{"compound": "InAl₂Sb₃", "space_group": "P3m1, No. 156", "system": "uniaxial [0001] strain of +1%", "method": "GGA-PBEsol", "computed smallest direct gap [eV]": 0.578}